1. Ag₇Cu₂ (#12), neutral silver self-interstitial (Agᵢ), Cu-rich environment, 36 atoms per supercell: MACE-MPA-0 (machine-learned potential) formation energy 1.50 eV
2. Sc₂NiAl (#25), neutral nickel vacancy (V_{Ni}), 32-atom host supercell, chemical potentials taken from the elemental phases: r2SCAN formation energy 1.56 eV
3. AgZnBi (#12), neutral silver antisite on the bismuth site (Ag_{Bi}), 24-atom host supercell, chemical potentials taken from the elemental phases: MS-PBEl (remark: doubtful: it includes the strain energy of another functional's geometry) formation energy 0.35 eV
4. TaNb7N4 (P3m1), neutral N vacancy (site 1 of 4), 48-atom cell, from the pure elements: r2SCAN formation energy 3.26 eV